crystal; case; method; remark; segregation energy relative to a substitutional site in bulk CuAl2 (negative = favorable segregation) [eV]
S substituting for Cu at the (211) twin boundary in θ-CuAl2; substituting for Cu 0.2 Å from the boundary plane, one solute atom per 0.74 nm²; r²SCAN; "not checked against measurements; the solute relaxes over 1 Å off that site"; -0.50